Simulation summary

At the r2SCAN+rVV10 level, Ag2TcCl4F2 (space group C2/m) shows a closest Tc–F contact distance of 1.91 Å, a closest Tc–Cl contact distance of 2.37 Å and a closest Ag–Cl contact distance of 2.84 Å.
At the r2SCAN+rVV10 level, C14H12O5 (space group P-1) shows a closest C–H contact distance of 1.08 Å, a closest C–O contact distance of 1.21 Å and a nearest-neighbour C–C distance of 1.36 Å.
According to r2SCAN+rVV10, C20H17NO8S2 (space group P1) has a closest C–H contact distance of 1.08 Å, a closest O–N contact distance of 1.22 Å, a nearest-neighbour C–C distance of 1.38 Å, a closest C–O contact distance of 1.38 Å and a closest O–S contact distance of 1.43 Å.
According to r2SCAN+U, NaFe4Mo5O20 (space group P-1) has a closest Mo–O contact distance of 1.72 Å, a closest Fe–O contact distance of 1.95 Å and a closest Na–O contact distance of 2.24 Å.